Computed values

When Fe on the Pt site in PtK3H5 in P4/mbm (1 in 4) is calculated with DFT-LDA, the net spin moment of the cell is 2 μB and the largest spin moment on one atom is 1.966 μB. We ran r2SCAN meta-GGA on Bi on the Ca site in dicalcium stannate in Pbam (1 in 8) and found that its lattice constant a is 5.799 Å, its lattice constant b is 9.764 Å, its lattice constant c is 3.304 Å, its mean distance from the doped site to its 7 nearest neighbours is 2.474 Å and its change in volume per atom is 2.649 %. When a neutral Ag monovacancy (site 1 of 2) in Ag2BaGeSSe3 in P1 (32-atom cell) is calculated with DFT (PBEsol), the computed widest gap near the Fermi level is 0.271 eV and the computed gap between filled and empty levels is 0.000 eV. We ran r²SCAN+rVV10 on Re on the Sn site in 2H-stannic sulfide (1 in 9) and found that its net spin moment of the cell is 3 μB.